DFT results

m-hafnium dioxide, Na_Hf, charge state -3, free-carrier scattering neglected, defect concentration 1 × 10²⁰ cm⁻³
functional: HSE06 (partly with r2SCAN force constants) + T-matrix and Boltzmann transport
remark: the same calculation in r2SCAN missed its lab check on dopants that give free carriers; the defect's scattering is probably a little low; the host's anharmonic force constants fit less well than usual
mean phonon-defect scattering rate from the force-constant change alone (1.5 THz): 7.6 ns⁻¹
mean phonon-defect scattering rate from the force-constant change alone (2 THz): 53 ns⁻¹
mean phonon-defect scattering rate from the force-constant change alone (3 THz): 110 ns⁻¹
mean phonon-defect scattering rate from the force-constant change alone (4 THz): 87 ns⁻¹
mean phonon-defect scattering rate from the force-constant change alone (6 THz): 120 ns⁻¹
mean phonon-defect scattering rate from the force-constant change alone (8 THz): 110 ns⁻¹

rock-salt MgO with 4 Be for Mg in 16 formula units, one quasi-random cell, (111) film at +1% biaxial strain, space group P1
functional: LDA
remark: not checked against measurements; for one orientation of the dopants
strain energy relative to the stress-free cell: 3.5 meV per formula unit
mean in-plane stress (positive if tensile): 3.2 GPa

bare Mo(110), reaction C4H9S* + H2O → BuSH + OH* at a full inhibitor layer of butanethiol (bound by BuSH → C4H9S* + ½ H2; 5.9 per nm²), 1.54 nm² cell, gas at 10 Pa
functional: transition-state theory on rev-vdW-DF2//r2SCAN+rVV10
remark: r2SCAN+rVV10 missed its lab check on layers' densities and losses; a higher saddle may lie on the way
log10 of the reverse rate constant in s⁻¹ (250 °C): 11.9
log10 of the reaction probability per collision (250 °C): -11.9

aluminum arsenide (AlAs), N_i, Δμi = 0 for all elements, relative to the elemental phases
functional: HSE06
remark: a lower state may be missing; not checked against measurements
formation energy with Fermi level in mid gap: 2.12 eV
most stable charge with Fermi level in mid gap: 0.00 e
formation energy with Fermi level at valence band top (charge +1): 1.86 eV
formation energy with Fermi level at valence band top (charge 0): 2.12 eV
formation energy with Fermi level at valence band top (charge -1): 3.33 eV
formation energy with Fermi level at valence band top (charge -3): 6.74 eV

isolated He atom on unsupported monolayer WS2 (1H phase) with one upper-surface S vacancy, transition-state structure for through-plane transport
functional: r2SCAN+rVV10
height above the sheet's mid-plane: -0.72 Å
lateral distance from the defect's centre: 1.72 Å
Bader charge of He: -0.11 e
shortest distance from the guest He to the sheet's W: 1.72 Å
widening of the opening (mean in-plane move of the nearest atoms away from the guest): 0.17 Å
largest displacement of an atom of the sheet: 0.29 Å

hexagonal molybdenum ditelluride, P_Mo
functional: r2SCAN+rVV10 with HSE06 band edges
remark: this method missed its lab check
highest stable charge: 1 e
lowest stable charge: -1 e

dissociative electron attachment to gas-phase HfF2(OH)2 forming OH⁻ and HfF2(OH)
functional: PBE0-D3(BJ)//ωB97X-D3(BJ)
remark: not checked against measurements
thermochemical threshold energy at 0 K: 3.99 eV

electron-impact fragmentation of GeH2I gas into the cation GeHI⁺ and the atomic anion H⁻
functional: B2GP-PLYP-D3(BJ)//ωB97X-D3(BJ)
remark: not checked against measurements
thermochemical threshold energy at 0 K: 10.22 eV

gaseous Se(tBu)Cl⁺, doublet, cation of: (tert-butyl)chloroselenium
functional: ωB97X-D3(BJ)
Se-C distance (center to ligand): 1.975 Å
Se-Cl distance: 2.069 Å
C-Se-Cl angle: 103 degrees

single adatom of Ru on Ta(110) with one quarter of its top-layer sites taken by Ga
functional: r2SCAN+rVV10
remark: the added element's arrangement is assumed
distance to the nearest Ta atom (at its lowest site): 2.43 Å
height above the clean surface's outermost atom (at its lowest site): 1.27 Å
Bader charge (at its lowest site): -0.99 e
magnitude of its Hirshfeld spin moment (at its lowest site): 0.00 μB

wurtzite AlN in P63mc, interstitial N, charge +1, spin 1, about Cs symmetry, nucleus: Al with 4 N at 1.85 to 1.92 Å, 1.92 Å from the atom with the most spin
functional: HSE06
quadrupole coupling eQVzz/h of ²⁷Al: 15.0 MHz
field-gradient asymmetry η: 0.20
net spin on the atom (in its Voronoi cell): 0.035 electrons
net s spin on the atom (in its PAW sphere): 0.005 electrons
net p spin on the atom (in its PAW sphere): 0.013 electrons
net d spin on the atom (in its PAW sphere): 0.011 electrons

gaseous BCl2Br, name: bromodichloroborane
functional: ωB97X-D3(BJ)
zero-point energy: 0.198 eV

ZrO2 (Pca2₁), (111) film, biaxial strain ε = +3%, uniform switching, oxygen passing through the cation planes via the Pbcm structure
functional: r2SCAN+rVV10
remark: this method missed its lab check; real films switch at far lower fields
intrinsic coercive field from the path's steepest slope (forward): 14.9 MV/cm
intrinsic coercive field from the path's steepest slope (backward): 14.9 MV/cm

bare C54-TiSi2(001), reaction HfCl4 → HfCl3* + Cl* at a full inhibitor layer of acetylacetone (enol) (bound by Hacac → C5H7O2* + H*; 2.6 per nm²), less one molecule per cell,, 1.57 nm² cell, gas at 10 Pa
functional: transition-state theory on optB88-vdW//r2SCAN+rVV10
remark: not checked against measurements; from a constrained structure, not a true saddle; the product can fall back, so it assumes a further step that takes 1 s; the slab has a lower form; with estimated vibrations
log10 of the net rate per site in s⁻¹, ignoring competing reactions (150 °C): -2.9
log10 of the net rate per site in s⁻¹, ignoring competing reactions (250 °C): -2.3
log10 of the net rate per site in s⁻¹, ignoring competing reactions (350 °C): -2.0

the reaction Co(tmeda)* → Co* + tmeda* on Co(0001), tmeda: tetramethylethylenediamine
functional: optB88-vdW//rev-vdW-DF2
remark: the same calculation in rev-vdW-DF2 missed its lab check
activation barrier from the adsorbed reactant: 1.43 eV

nickel monosilicide (NiSi) in Pnma, free-standing 1.79 nm thick (100) film, slab of 28 atomic planes cleaved to leave Si 0.87 Å above the underlying Ni plane on each face, conduction along [001] at 300 K
functional: RPBE on rescaled r2SCAN geometries
remark: not checked against measurements
ballistic conductance per width (Fermi level shifted by -0.2 eV): 7.24 G₀/nm
ballistic conductance per width (Fermi level shifted by -0.1 eV): 8.03 G₀/nm
ballistic conductance per width (Fermi level shifted by +0.1 eV): 8.01 G₀/nm
ballistic conductance per width (Fermi level shifted by +0.2 eV): 7.70 G₀/nm

reaction Ru(acac)* + H* → Ru* + Hacac* on Ru/Si-terminated CsCl-type RuSi(110), Hacac: acetylacetone (enol), acac: acetylacetonate
functional: r2SCAN+rVV10//rev-vdW-DF2
remark: this method puts whole depositions too far uphill
reaction energy (each species adsorbed separately): 0.83 eV

bare MgO(100), C atom (bonded to 3 H and N; one of 4 alike) of intact adsorbed Zr(NEtMe)4, coverage 0.71 per nm²
functional: r2SCAN ΔSCF on r2SCAN+rVV10 geometries
remark: its lab check passed, but had no case like this
core-level C 1s binding energy (from the vacuum level of the adsorbate-free surface, calibrated to one measured line): 289.95 eV

scission of SiCl2I2* into SiClI2* and Cl* on the (011) face of IrSi terminated by Si (axes b < a < c)
functional: optB88-vdW//rev-vdW-DF2
remark: the same calculation in rev-vdW-DF2 missed its lab check; only an estimate, as no saddle converged
activation barrier from the adsorbed reactant: 0.55 eV
energy of the transition state relative to the gas-phase reactant: -0.32 eV

zinc-blende Si0.5Ge0.5, V_Si-Ga_Si, atomically ordered alloy, net magnetization 1 μB/cell (q = -2), 0 μB/cell (q = -3)
functional: HISS
remark: the same atoms are lower as another defect; the pair isn't bound at some charges; such values missed their lab check
vertical photoionization energy (electron release from charge -3): 0.23 eV
vertical emission energy if radiative (hole capture at charge -3): 1.12 eV

acac-covered Rh(111), 1.57 nm² cell, acac: acetylacetonate
functional: rev-vdW-DF2
remark: lies above a mixture of thinner and denser layers in rev-vdW-DF2
work function (3.8 per nm²): 3.00 eV
mean Bader charge per adsorbate (3.8 per nm²): -0.52 e

barium disilicide (BaSi2) in P6/mmm, r2SCAN-optimized geometry
functional: LAK + Boltzmann transport with a constant relaxation time
remark: the same calculation in r2SCAN missed its lab check on Hall coefficients for a constant mean free path; the lattice has imaginary phonons at 295 K in one or more functionals; so anisotropic that a polycrystal's value can lie far from the mean
ordinary weak-field Hall coefficient at 295 K (negative if electron-like) (field along a): -1.63 ×10⁻¹⁰ m³/C
ordinary weak-field Hall coefficient at 295 K (negative if electron-like) (field along c): -1.05 ×10⁻¹⁰ m³/C
ordinary weak-field Hall coefficient at 295 K (negative if electron-like) (averaged over directions): -1.44 ×10⁻¹⁰ m³/C

the gas-phase reaction TaCl4(NHMe) → TaHCl4 + HN=CH2
functional: transition-state theory on PBE0-D3(BJ)
remark: not checked against measurements; the saddle lies below the separated products
log10 of the high-pressure rate constant in s⁻¹ (200 °C): -8.6
log10 of the high-pressure rate constant in s⁻¹ (300 °C): -4.9
log10 of the high-pressure rate constant in s⁻¹ (400 °C): -2.2

decomposition of surface-bound AlHBr2 to surface-bound AlBr2 and hydrogen adatom on W(110)
functional: optB88-vdW//rev-vdW-DF2
remark: this method puts whole depositions too far uphill; a bond is so stretched that an adsorbate may be little more than its pieces
reaction energy (each species adsorbed separately): -0.33 eV